Crystal & Symmetry & Case & Theory & Remark & Result \\
\hline
lanthanum-doped ZrO2 in the polar Pca2_1 phase, La on 6.25% of cation sites with compensating V_O on 1.56% of O sites & - & Zr30La2O63 SQS (one configuration), (111) film strained biaxially by +1%, collective polarization reversal, o-t-o path & r2SCAN+rVV10 & this method missed its lab check; the tetragonal structure is distorted; real films switch at far lower fields & homogeneous-switching coercive field from the path's steepest slope, forward 8.5 MV/cm; intrinsic coercive field from the maximum slope of the switching path, backward 3.7 MV/cm \\
hydroxylated hexagonal La2O3(0001), with 10.0 OH per nm² & - & band of the Hf-O stretch of O bonded to Hf and three La (mixed with the La-O stretch of O bonded to Hf and three La; one mode per cell) at the reacting site before the step O-H* + O-HfCl3* → (O)2HfCl2* + HCl (earlier: HfCl4 binds at O-H and loses Cl as HCl), 1.2 nm² cell & r2SCAN+rVV10 & such values missed their lab check in r2SCAN+rVV10; one of several forms of this termination & band position (harmonic approximation) 650 cm⁻¹; harmonic band position after H → D exchange 666 cm⁻¹ \\
B at the coincidence interface of Rh(111) with Ti(0001) & - & one solute atom per 1.00 nm², matched at 16:13 surface cells, rotated by 13.9°, Ti strained by 1.6% and 1.6% & r2SCAN & not checked against measurements; an idealized interface, with no sites tried inside the Ti; a lower structure may exist & impurity segregation energy at the preferred site with respect to an interstitial position in bulk Rh (negative = exothermic) -0.24 eV \\
In-Zn-O in the amorphous phase (In:Zn at. ratio 5:1) & - & O atom (bonded to 3 In and 1 Zn; 2.34 Å from the defect) at an O vacancy holding two H (charge +2; as one H on metal and a hydroxyl; the missing O was bonded to 3 In; nearest metals In at 2.0 Å, In at 2.1 Å, In at 2.3 Å, Zn at 3.4 Å and In at 3.6 Å) & LAK on r2SCAN geometries & such values missed their lab check; a learned potential made the glass; the sign means little, as η is near 1 & ¹⁷O quadrupole coupling C_Q (eQV_zz/h) -0.98 MHz \\
uncovered (100) face of Si0.5Ge0.5, reconstructed into asymmetric dimers with primitive (2×2) periodicity & - & surface Si atom (bonded to 2 Si and Ge, and to Cl of the adsorbate; 0.7 Å below the adsorbate-free surface's top heavy atom) beside intact adsorbed ZrCl4, surface coverage 0.82 nm⁻² & HSE06 ΔSCF on r2SCAN+rVV10 geometries & its lab check passed, but had no case like this; one random arrangement of the alloy & Si 2p3/2 core-level binding energy (CLBE, from the surface's pre-adsorption vacuum level, aligned to one measured peak) 104.96 eV; Si 2p3/2 CLS relative to the substrate component 0.74 eV \\
NH3* → NH2* + H* on Ir(211) at a MeCp precoverage of 1.6 nm⁻² & - & in-plane cell area 1.82 nm² & r2SCAN+rVV10//rev-vdW-DF2 & the same calculation in rev-vdW-DF2 missed its lab check on clean surfaces' barriers; the clean surface's cell may differ in width & ΔEa,app (covered − clean), with gas-phase reference states 0.39 eV \\
α-cristobalite SiO2(101) with 4.9 single silanols per nm² & - & reaction La-O-H* + SiH(NMe2)3 → La-O-SiH(NMe2)2* + HNMe2 (next cycle's ligand exchange; following O-H* + LaCp3 → O-La(C5H5)2* + CpH and then O-La(C5H5)2* + H2O → O-La(C5H5)(OH)* + CpH and then O-La(C5H5)(OH)* + H2O → O-La(OH)2* + CpH; the grafted La is bonded to two O and two OH of the surface), 1.63 nm² cell & r2SCAN+rVV10 & the reference surface relaxed to a lower form; the starting fragment isn't quite the equation's & top of the slab's occupied states referenced to vacuum before the step -6.91 eV; lowest unoccupied energy level of the starting slab with respect to vacuum -1.11 eV; vacuum-referenced highest occupied level of the reacted slab once any volatile product has desorbed -5.33 eV; energy of the slab's lowest unoccupied state relative to the vacuum level after reaction and removal of any gas-phase product -0.46 eV \\
Si2CN4 & #41 & interstitial Fe (Fe_i) & r2SCAN & a lower state may be missing & number of unpaired electrons in the +2 charge state 4; number of unpaired electrons in the +1 charge state 3; number of unpaired electrons in the 0 charge state 2; number of unpaired electrons in the -1 charge state 3; number of unpaired electrons in the -2 charge state 2; number of unpaired electrons in the -3 charge state 1 \\
4H-SiC & #186 & defect pair of an Al-for-Si substitution and a C vacancy (AlSi–VC), ground-state configuration in each charge state & DD-r2SCAN & not checked against measurements & relaxation volume of the defect with charge 0 1.6 Å3; biaxial strain coefficient of the formation energy, (001) plane, tensile strain positive, charge state q = 0 56 meV/%; rate of change of the formation energy with uniaxial-stress tensile strain along [100], q = 0, lowest value over orientations 13 meV/%; strain derivative of the defect formation energy for uniaxial stress along [100] (tensile strain positive), charge state 0, maximum over defect orientations 42 meV/% \\
W on Cu(100)-supported pseudomorphic bilayer Pd (one adatom) & - & - & r2SCAN+rVV10 & a lower site may have been missed; the adatom is metastable, as it's lower once it enters or rearranges the surface; the adatom is partly embedded, or the surface buckles under it; probably depends on the cell's size; the added element's arrangement is assumed & place-exchange energy with a surface atom -2.552 eV \\
initially bare MgO(100) with 0.7 × 10¹⁴ O cm⁻² replaced by S & - & reaction O(surface) + H2S(g) → S(surface) + H2O(g), surface area of 1.41 nm² per cell & RPBE//r2SCAN+rVV10 & not checked against measurements & avg. reaction energy, zero to current coverage 0.27 eV \\
bare (110)-oriented molybdenum surface & - & surface Mo atom (bonded to 10 Mo, and to 2 O and C of the adsorbate; 0.2 Å above the adsorbate-free surface's top heavy atom) beside the adsorbed product of the step CCTBA → CO* + C11H10Co2O5* (CCTBA dissociates at its Co-C bond), surface coverage 0.89 nm⁻² & RPBE ΔSCF on r2SCAN+rVV10 geometries & its lab check passed, but had no case like this; the product may have lower forms & Mo 3d5/2 BE (vs. EF, one-point calibration to experiment) 228.03 eV; Mo 3d5/2 CLS relative to the substrate component 0.13 eV \\
layered hexagonal (held flat) AlN with Zn on 8.33% of the cation sites and Zr on 8.33% of the cation sites & - & clamped to the wurtzite phase's (0001) plane at -1% biaxial strain, one quasi-random Al40Zn4Zr4N48 cell & HSE06 on r2SCAN+rVV10 geometries & not checked against measurements & relative energy (wurtzite film = 0) 422.3 meV per formula unit \\
In-Zn-O in the amorphous phase (In:Zn at. ratio 1:1) & - & Zn atom (bonded to 5 O; to 4 O without the defect; 2.62 Å from the defect) at interstitial H (charge +1; as a hydroxyl; nearest metals Zn at 2.5 Å, Zn at 2.6 Å, Zn at 2.6 Å, In at 2.6 Å and In at 2.8 Å) & r2SCAN & not checked against measurements; a learned potential made the glass; without the cell's charged background, about 0.2 eV higher per unit of positive charge; with the core hole its sign may differ & initial-state contribution to the Zn 1s binding energy shift from the average over Zn atoms in the defect-free film -0.10 eV; Zn 1s binding energy shift in the initial-state approximation, relative to the same atom without the defect -0.01 eV \\
Zr on Ru's site in amorphous Ru72B28 & - & mean over sites & RPBE on r2SCAN geometries & the same calculation in r2SCAN missed its lab check; a learned potential made the glass; some hops don't start from their lowest state; only 1 site gave a value; sites were chosen for an easy hop of the host's atom & vacancy-hop activation energy relative to Ru self-diffusion (migration barrier difference minus binding energy) -1.53 eV \\
polar o-phase (Pca21) HfO2 (111) film with 6 layers of metal ions and vacuum on both sides & - & polar axis c, with 1 × (OH⁻ added on the positive face and H⁺ added on the negative face), doped with 1 Si for Hf per 45 Å² cell, dopants in the middle layers & r2SCAN on r2SCAN+rVV10 geometries & not checked against measurements; sensitive to the arrangement of H; its sign can depend on which middle layer the dopants took & ΔE_vac(doped) − ΔE_vac(undoped) with ΔE_vac taken as positive minus negative polar face 0.34 eV \\
amorphous SiO_x network with stoichiometry x = 1.75 (represented by Si40O70) & - & reaction Si-O + HBr → Si-Br + H-O of one molecule with one Si-O bond, one typical scissile bond of 1.62 Å in the bare host, first coordination shell of the Si to be attacked: 4 O, of the leaving O: 2 Si subtending 127° & r2SCAN+rVV10 & the glass is a bond-switching model & Bader atomic charge Q of the attacked silicon centre 3.26 e; Bader charge of the leaving oxygen -1.63 e \\
(110) SrTiO3/SrZrO3 perovskite SL & - & 3/1 stacking of cation planes, fully relaxed cell, P21 symmetry, pseudocubic setting a ≤ b & r2SCAN+rVV10 & not checked against measurements; omits the quantum motion that keeps real SrTiO3 non-polar & average polar displacement of Ti along a 0.000 Å; site-averaged Ti polar displacement δb 0.000 Å; c component of the average Ti polar displacement 0.133 Å \\
Nb & Im-3m & Pt on Nb's site at the 1/2⟨111⟩ screw dislocation, Burgers vector 1/2⟨111⟩, line along ⟨111⟩, one defect per 8.5 Å of line & PBEsol & - & Pt nearest-neighbour distance in bulk 2.82 Å; Löwdin atomic charge on Pt (bulk) 0.39 e \\
bare (110)-oriented tungsten surface & - & intact adsorbed N2O, surface coverage 0.88 nm⁻² & r2SCAN on r2SCAN+rVV10 geometries & at best metastable, as a reacted form is lower & work function Φ of the adsorbate/substrate system 5.19 eV \\
otherwise H-covered Ge(001)-2×1 & - & reaction Ga(C2H5)3(g) → Ga(C2H5)2* + C2H5* (dissociative adsorption) at the two atoms of one dimer (bare Ge and bare Ge), 2.56 nm² cell & rev-vdW-DF2//r2SCAN+rVV10 & not checked against measurements & adsorption energy of the reactant before it reacts (negative values mean binding) -0.82 eV; ΔE_rxn from the separated reactants to the product -2.11 eV \\
polar orthorhombic (Pca21) Hf0.5Zr0.5O2 with Al on 3.12% of the cation sites, Gd on 3.12% of the cation sites and compensating vacancies on 1.56% of the O sites & - & stress-free, one quasi-random Hf15Zr15AlGdO63 cell, single domain, axis 1 the long one and 3 along the polarization as counted from fluorite & r2SCAN & not checked against measurements & elastic stiffness constant C44 81 GPa; elastic stiffness constant C55 71 GPa; elastic stiffness constant C66 111 GPa \\
substitutional In on the Si site near the a-SiO2/a-InGaZnO4 interface, model 2 & - & 5.7 Å from interface 1 in a-SiO2, coordinated by 4 O & HSE06 & one site in one model; involves a charge at which the stack's own anions bond to each other; this method missed its lab check; includes rebonding & ΔQ (+1/0) 20.2 amu^½ Å \\
(Ca, Si)-codoped w-GaN with Ca on 8.33% and Si on 8.33% of cation sites & - & (0001) growth plane, 0% biaxial strain, disorder represented by a single quasi-random Ga40Ca4Si4N48 supercell & HSE06 on r2SCAN+rVV10 geometries & this method missed its lab check & theoretical electronic band gap (counting any defect levels) 2.94 eV \\
a single Pt adatom at a B step (with a triangular microfacet) of Rh(111) & - & - & RPBE & the same calculation in r2SCAN+rVV10 missed its lab check on barriers & terrace migration energy for hopping, upper terrace 0.196 eV; Ed for hopping along the lower side of the step edge 0.708 eV; E_hop for descent over the step (from the upper edge) 0.449 eV; Schwoebel barrier for hopping over the step edge (descent saddle less terrace saddle) 0.230 eV; step-down diffusion barrier via atomic exchange, relative to the upper-edge site 0.474 eV; EES (exchange), descent saddle relative to terrace saddle 0.256 eV \\
o-HfO2 & #29 & Ti-for-Hf substitution (TiHf), charge -2, spin 1, about C1 symmetry, nucleus: Hf with 7 O at 2.06 to 2.22 Å, 3.45 Å from the atom with the most spin & HSE06 & hardly checked against measurements for such a metal; the electron may be partly the host's own; the isotropic part lacks core polarization & principal component of A(¹⁷⁷Hf) with the smallest absolute value 3.53 MHz; ¹⁷⁷Hf HFC principal value Aii (second largest in magnitude) 3.92 MHz; hafnium-177 hyperfine interaction tensor eigenvalue farthest from zero 3.97 MHz \\
Ga-Zn-O in the amorphous phase (Ga:Zn at. ratio 2:1) & - & O atom (neighbours Ga at 1.87 Å (which has 4 O), Ga at 1.89 Å (4 O), Ga at 2.04 Å (5 O); 3.32 Å from the defect) at an O vacancy with one H 2.5 Å away (charge -1; as H on metal; the missing O was bonded to 2 Ga and 2 Zn; the metals nearest to the vacant site are Zn at 1.6 Å, Ga at 2.1 Å, Ga at 2.2 Å, Zn at 2.4 Å and Ga at 3.6 Å) & HSE06 on r2SCAN geometries & such values missed their lab check; a learned potential made the glass; metals trap two of the electrons & ¹⁷O quadrupole coupling C_Q (eQV_zz/h) 5.73 MHz; quadrupole asymmetry parameter η 0.12 \\
SiGe (F-43m) with S on 1.56% of the Si sites (3.7×10²⁰ cm⁻³) & - & ordered alloy, periodic array of neutral dopants, at the undoped r2SCAN lattice, site symmetry -43m, no spin-orbit coupling & LAK on r2SCAN geometries & not checked against measurements; another form is close in energy, and other methods may prefer it; its carriers are neither clearly free nor bound & theoretical eigenvalue gap between occupied and empty bands of the doped system on the k-mesh used 0.082 eV \\
gas-phase protolysis Pt(MeCp)(CH3)(NH2)2 + NH3 → Pt(MeCp)(NH2)3 + CH4 & - & - & ωB97X-D3(BJ) & - & new H–C bond length in the second product 1.10 Å; H–C Mayer bond order in the second product (new bond) 1.00 \\
HNMe2 adsorbed on GaN(10-10), with one OH on each top Ga and one H on each top N & - & not dissociated, surface concentration 1.01E14 cm-2 & rev-vdW-DF2//r2SCAN+rVV10 & not checked against measurements & Ead (negative values indicate attraction to the surface) -0.68 eV \\
amorphous SnO2 & - & reaction Sn-O + HBr → Sn-Br + H-O of one molecule with one Sn-O bond, at one 2.05 Å bond picked as typical, with the attacked Sn bonded to 6 O, and the leaving O to 3 Sn at angles of 102° and 130° to the bond, at the transition state & r2SCAN+rVV10 & a learned potential made the glass; other bonds change too & imaginary vibrational frequency with the remaining glass atoms frozen 573 cm⁻¹; d(Sn–O) between the attacked and leaving atoms 2.79 Å; Sn–Br_mol distance at the attacked Sn 2.67 Å; interatomic distance between the reacting molecule's Br and the migrating H 1.46 Å; leaving O–transferred H separation 1.80 Å \\
solid Rh2(C11H19N2)4 (C11H19N2 has SMILES CC(C)(C)c1cc(C(C)(C)C)[n-]n1) & - & molecular crystal, space group C2/c, 2 formula units per primitive cell & PBE0-D4//rev-vdW-DF2 & the same calculation in rev-vdW-DF2 missed its lab check on differences between like compounds; melting and decomposition are ignored; this method overstates metal-organics' vapor pressures, on average over tenfold & common logarithm of the equilibrium vapor pressure in Pa at 25 °C -8.2; common logarithm of the equilibrium vapor pressure in Pa at 275 °C 3.7; common logarithm of the equilibrium vapor pressure in Pa at 325 °C 4.9; common logarithm of the equilibrium vapor pressure in Pa at 375 °C 5.8; temperature for a sublimation pressure of 1 Torr 492 K \\